Relaxed structures from a DFT study of TaCl5 adsorbed on bare Al(111)

They can include metastable forms and reference structures, such as a clean host or a free molecule. Learned potentials proposed many of the starting structures, and made any amorphous part.

A slab (Al64Cl5Ta), relaxed in r2SCAN+rVV10 with the first 32 atoms held:
70
Lattice="11.281 0 0 -5.6405 9.7697 0 0 0 28" pbc="T T F"
Al 0 1.628 5
Al 2.82 1.628 5
Al 5.641 1.628 5
Al 8.461 1.628 5
Al -1.41 4.071 5
Al 1.41 4.071 5
Al 4.23 4.071 5
Al 7.051 4.071 5
Al -2.82 6.513 5
Al 0 6.513 5
Al 2.82 6.513 5
Al 5.641 6.513 5
Al -4.23 8.956 5
Al -1.41 8.956 5
Al 1.41 8.956 5
Al 4.23 8.956 5
Al 1.41 0.814 7.303
Al 4.23 0.814 7.303
Al 7.051 0.814 7.303
Al 9.871 0.814 7.303
Al 0 3.257 7.303
Al 2.82 3.257 7.303
Al 5.641 3.257 7.303
Al 8.461 3.257 7.303
Al -1.41 5.699 7.303
Al 1.41 5.699 7.303
Al 4.23 5.699 7.303
Al 7.051 5.699 7.303
Al -2.82 8.141 7.303
Al 0 8.141 7.303
Al 2.82 8.141 7.303
Al 5.641 8.141 7.303
Al 0.01 0.017 9.596
Al 2.824 0.016 9.623
Al 7.043 2.445 9.606
Al 9.862 2.435 9.592
Al 1.404 2.471 9.62
Al 4.215 2.45 9.603
Al -2.801 4.931 9.607
Al 0.034 4.877 9.6
Al 2.81 4.873 9.588
Al 5.644 4.898 9.587
Al -4.212 7.332 9.617
Al 4.25 7.335 9.574
Al -1.438 7.361 9.604
Al 1.424 7.356 9.581
Al 2.798 9.761 9.613
Al -0.012 9.744 9.668
Al -0.005 6.529 11.749
Al -1.435 4.016 11.826
Al 2.876 6.521 11.802
Al -0.008 1.649 11.926
Al 8.438 1.605 11.915
Al 2.78 1.717 11.923
Al 5.64 1.666 11.89
Al 4.213 4.099 11.927
Al 7.056 4.093 11.876
Al 5.675 6.529 11.906
Al -4.264 8.986 11.899
Al 4.226 8.955 11.878
Al 1.377 4.134 12.172
Al -2.741 6.564 12.218
Al 1.362 8.892 12.236
Al -1.468 9.071 12.197
Ta -0.518 7.347 14.236
Cl 0.769 5.117 14.4
Cl -2.699 6.21 14.536
Cl 1.617 8.593 14.535
Cl -1.666 9.466 14.654
Cl -0.387 7.128 16.597

A slab (Al64Cl5Ta), relaxed in r2SCAN+rVV10 with the first 32 atoms held:
70
Lattice="11.281 0 0 -5.6405 9.7697 0 0 0 28" pbc="T T F"
Al 0 1.628 5
Al 2.82 1.628 5
Al 5.641 1.628 5
Al 8.461 1.628 5
Al -1.41 4.071 5
Al 1.41 4.071 5
Al 4.23 4.071 5
Al 7.051 4.071 5
Al -2.82 6.513 5
Al 0 6.513 5
Al 2.82 6.513 5
Al 5.641 6.513 5
Al -4.23 8.956 5
Al -1.41 8.956 5
Al 1.41 8.956 5
Al 4.23 8.956 5
Al 1.41 0.814 7.303
Al 4.23 0.814 7.303
Al 7.051 0.814 7.303
Al 9.871 0.814 7.303
Al 0 3.257 7.303
Al 2.82 3.257 7.303
Al 5.641 3.257 7.303
Al 8.461 3.257 7.303
Al -1.41 5.699 7.303
Al 1.41 5.699 7.303
Al 4.23 5.699 7.303
Al 7.051 5.699 7.303
Al -2.82 8.141 7.303
Al 0 8.141 7.303
Al 2.82 8.141 7.303
Al 5.641 8.141 7.303
Al 5.665 0.004 9.601
Al 1.392 2.447 9.589
Al 4.236 2.416 9.598
Al 7.026 2.412 9.61
Al 9.868 2.427 9.597
Al 0.018 4.904 9.612
Al 2.814 4.888 9.601
Al 5.623 4.877 9.586
Al 8.447 4.861 9.575
Al -1.383 7.298 9.581
Al 4.229 7.328 9.601
Al -4.246 7.355 9.593
Al 2.812 9.74 9.625
Al -5.623 9.764 9.619
Al -2.858 9.756 9.592
Al 1.402 7.345 9.667
Al -1.411 8.932 11.741
Al 2.767 1.673 11.82
Al -2.833 6.459 11.793
Al 0.012 1.62 11.944
Al 8.486 1.637 11.883
Al 4.232 4.048 11.884
Al 7.031 4.032 11.884
Al -1.406 4.073 11.871
Al 1.4 4.102 11.92
Al 2.854 6.491 11.916
Al 5.663 6.506 11.91
Al 4.328 8.94 11.919
Al 5.623 1.517 12.204
Al -0.011 6.588 12.229
Al -4.164 8.952 12.183
Al 1.54 8.954 12.226
Ta -0.452 8.963 14.229
Cl -3.029 8.962 14.402
Cl 5.237 1.661 14.514
Cl -0.369 6.5 14.536
Cl 1.961 8.968 14.659
Cl -0.705 8.969 16.591

A slab (Al64Cl5Ta), relaxed in r2SCAN+rVV10 with the first 32 atoms held:
70
Lattice="11.281 0 0 -5.6405 9.7697 0 0 0 28" pbc="T T F"
Al 0 1.628 5
Al 2.82 1.628 5
Al 5.641 1.628 5
Al 8.461 1.628 5
Al -1.41 4.071 5
Al 1.41 4.071 5
Al 4.23 4.071 5
Al 7.051 4.071 5
Al -2.82 6.513 5
Al 0 6.513 5
Al 2.82 6.513 5
Al 5.641 6.513 5
Al -4.23 8.956 5
Al -1.41 8.956 5
Al 1.41 8.956 5
Al 4.23 8.956 5
Al 1.41 0.814 7.303
Al 4.23 0.814 7.303
Al 7.051 0.814 7.303
Al 9.871 0.814 7.303
Al 0 3.257 7.303
Al 2.82 3.257 7.303
Al 5.641 3.257 7.303
Al 8.461 3.257 7.303
Al -1.41 5.699 7.303
Al 1.41 5.699 7.303
Al 4.23 5.699 7.303
Al 7.051 5.699 7.303
Al -2.82 8.141 7.303
Al 0 8.141 7.303
Al 2.82 8.141 7.303
Al 5.641 8.141 7.303
Al 8.449 0.041 9.614
Al 11.274 0.006 9.552
Al 1.431 2.42 9.622
Al 4.218 2.441 9.622
Al 7.039 2.446 9.622
Al 9.831 2.433 9.617
Al -0.016 4.881 9.577
Al 2.817 4.886 9.606
Al 5.636 4.898 9.625
Al 8.445 4.885 9.608
Al 1.411 7.337 9.565
Al 4.259 7.321 9.621
Al 7.035 7.32 9.611
Al -1.423 7.363 9.608
Al -0.029 9.764 9.63
Al 2.851 0.008 9.654
Al -0.02 1.652 11.83
Al 0.003 6.5 11.846
Al 4.204 8.949 11.835
Al -4.215 8.954 11.838
Al 5.62 1.641 11.927
Al -1.425 4.083 11.894
Al 1.401 4.087 11.871
Al 4.212 4.091 11.93
Al -2.829 6.501 11.873
Al 2.806 6.515 11.878
Al 1.405 8.952 11.852
Al 7.039 4.079 11.952
Al 2.844 1.66 12.094
Al 8.414 1.654 12.107
Al 5.644 6.488 12.108
Al -1.399 8.934 12.253
Ta 11.247 0.015 14.101
Cl 9.131 1.225 14.408
Cl 1.978 1.374 14.405
Cl 5.646 7.332 14.402
Cl -1.187 8.674 14.417
Cl 5.599 9.758 16.447

A slab (Al64Cl5Ta), relaxed in rev-vdW-DF2 with the first 32 atoms held:
70
Lattice="11.4311 0 0 -5.7155 9.8996 0 0 0 28.3724" pbc="T T F"
Al 0 1.65 5.066
Al 2.857 1.65 5.066
Al 5.716 1.65 5.066
Al 8.573 1.65 5.066
Al -1.429 4.125 5.066
Al 1.429 4.125 5.066
Al 4.286 4.125 5.066
Al 7.145 4.125 5.066
Al -2.857 6.6 5.066
Al 0 6.6 5.066
Al 2.857 6.6 5.066
Al 5.716 6.6 5.066
Al -4.286 9.075 5.066
Al -1.429 9.075 5.066
Al 1.429 9.075 5.066
Al 4.286 9.075 5.066
Al 1.429 0.825 7.4
Al 4.286 0.825 7.4
Al 7.145 0.825 7.4
Al 10.002 0.825 7.4
Al 0 3.3 7.4
Al 2.858 3.3 7.4
Al 5.716 3.3 7.4
Al 8.573 3.3 7.4
Al -1.429 5.775 7.4
Al 1.429 5.775 7.4
Al 4.286 5.775 7.4
Al 7.145 5.775 7.4
Al -2.857 8.249 7.4
Al 0 8.249 7.4
Al 2.858 8.249 7.4
Al 5.716 8.249 7.4
Al 11.424 -0.001 9.709
Al 4.299 2.444 9.729
Al 7.122 2.426 9.744
Al -1.417 2.475 9.732
Al 1.42 2.462 9.72
Al 2.861 4.928 9.713
Al 5.712 4.921 9.715
Al 8.579 4.932 9.739
Al 0.01 4.973 9.74
Al 1.416 7.407 9.745
Al 4.296 7.412 9.689
Al 7.143 7.414 9.703
Al -2.85 9.885 9.725
Al 2.859 9.871 9.715
Al -1.397 7.434 9.791
Al -0.018 9.887 9.78
Al 2.826 1.666 12.034
Al 8.639 1.679 12.035
Al -2.874 6.533 12.039
Al 2.917 6.54 12.007
Al -4.337 9.04 12.024
Al 0.015 1.645 12.087
Al 4.318 4.052 12.062
Al 7.14 4.055 12.07
Al -1.39 4.152 12.091
Al 1.441 4.153 12.061
Al 5.727 6.559 12.057
Al 1.544 9.048 12.087
Al 4.323 9.048 12.064
Al -1.587 9.03 12.301
Al 5.714 1.466 12.408
Al 0.044 6.704 12.461
Ta 0.17 9.053 14.481
Cl 5.794 1.64 14.736
Cl 2.602 9.088 14.731
Cl 0.173 6.565 14.786
Cl -2.291 9.014 14.76
Cl 0.178 9.071 16.858

A slab (Al64Cl5Ta), relaxed in vdW-DF2 with the first 32 atoms held:
70
Lattice="11.5698 0 0 -5.7849 10.0198 0 0 0 28.7168" pbc="T T F"
Al 0 1.67 5.128
Al 2.892 1.67 5.128
Al 5.785 1.67 5.128
Al 8.678 1.67 5.128
Al -1.446 4.175 5.128
Al 1.446 4.175 5.128
Al 4.338 4.175 5.128
Al 7.231 4.175 5.128
Al -2.892 6.68 5.128
Al 0 6.68 5.128
Al 2.892 6.68 5.128
Al 5.785 6.68 5.128
Al -4.338 9.185 5.128
Al -1.446 9.185 5.128
Al 1.446 9.185 5.128
Al 4.338 9.185 5.128
Al 1.446 0.835 7.49
Al 4.338 0.835 7.49
Al 7.231 0.835 7.49
Al 10.124 0.835 7.49
Al 0 3.34 7.49
Al 2.892 3.34 7.49
Al 5.785 3.34 7.49
Al 8.678 3.34 7.49
Al -1.446 5.845 7.49
Al 1.446 5.845 7.49
Al 4.338 5.845 7.49
Al 7.231 5.845 7.49
Al -2.892 8.349 7.49
Al 0 8.349 7.49
Al 2.892 8.349 7.49
Al 5.785 8.349 7.49
Al 4.331 2.442 9.823
Al 1.463 2.511 9.808
Al 10.129 2.489 9.809
Al 5.745 5.013 9.81
Al 8.682 4.951 9.834
Al -4.326 7.532 9.825
Al 4.325 7.541 9.786
Al -5.736 10.016 9.761
Al -2.833 9.97 9.814
Al 2.821 10.003 9.825
Al 7.134 2.413 9.87
Al 2.855 5.011 9.851
Al 0.026 5.065 9.913
Al -1.392 7.541 9.896
Al 1.417 7.558 9.915
Al -0.03 10.002 10.458
Al 0.082 1.665 12.137
Al 4.298 4.109 12.141
Al 4.471 9.216 12.072
Al 3.04 1.555 12.203
Al 8.661 1.61 12.192
Al 7.096 4.015 12.222
Al -1.409 4.078 12.172
Al -3.108 6.437 12.155
Al 3.052 6.718 12.153
Al 5.772 6.67 12.156
Al -4.298 9.188 12.169
Al 1.428 4.197 12.316
Al 5.245 0.026 13.199
Al 2.121 9.096 13.426
Al -1.513 7.555 13.801
Al 1.003 6.384 13.915
Cl 5.341 1.053 15.337
Ta 0.329 8.611 15.56
Cl 2.771 9.501 15.648
Cl -2.069 7.678 16.043
Cl 1.393 6.279 16.192
Cl 0.354 9.045 17.935

A slab (Al64), relaxed in vdW-DF2 with the first 32 atoms held:
64
Lattice="11.5698 0 0 -5.7849 10.0198 0 0 0 28.7168" pbc="T T F"
Al 0 1.67 5.128
Al 2.892 1.67 5.128
Al 5.785 1.67 5.128
Al 8.678 1.67 5.128
Al -1.446 4.175 5.128
Al 1.446 4.175 5.128
Al 4.338 4.175 5.128
Al 7.231 4.175 5.128
Al -2.892 6.68 5.128
Al 0 6.68 5.128
Al 2.892 6.68 5.128
Al 5.785 6.68 5.128
Al -4.338 9.185 5.128
Al -1.446 9.185 5.128
Al 1.446 9.185 5.128
Al 4.338 9.185 5.128
Al 1.446 0.835 7.49
Al 4.338 0.835 7.49
Al 7.231 0.835 7.49
Al 10.124 0.835 7.49
Al 0 3.34 7.49
Al 2.892 3.34 7.49
Al 5.785 3.34 7.49
Al 8.678 3.34 7.49
Al -1.446 5.845 7.49
Al 1.446 5.845 7.49
Al 4.338 5.845 7.49
Al 7.231 5.845 7.49
Al -2.892 8.349 7.49
Al 0 8.349 7.49
Al 2.892 8.349 7.49
Al 5.785 8.349 7.49
Al -1.41 2.474 9.841
Al 1.444 2.483 9.788
Al 4.346 2.468 9.825
Al 7.213 2.47 9.846
Al 5.778 5.02 9.83
Al 2.836 5.051 9.811
Al 4.335 7.54 9.781
Al -5.712 9.973 9.82
Al 2.942 10.017 9.838
Al -2.852 4.974 9.932
Al -0.018 5.068 9.892
Al -4.224 7.463 9.891
Al 1.376 7.519 9.902
Al -2.81 9.894 9.894
Al 0.049 10.007 9.88
Al -1.451 7.447 10.788
Al 2.86 1.77 12.146
Al 4.276 4.194 12.125
Al 5.688 6.694 12.137
Al 0.102 1.56 12.16
Al 8.762 1.604 12.235
Al 1.46 4.189 12.171
Al 2.919 6.708 12.165
Al 1.591 9.194 12.243
Al 4.477 9.171 12.166
Al 6.972 3.755 12.334
Al -1.32 4.034 12.264
Al -4.154 9.036 12.323
Al -1.139 9.85 12.389
Al -3.28 6.068 12.552
Al 0.289 6.538 12.943
Al -1.852 7.795 13.862
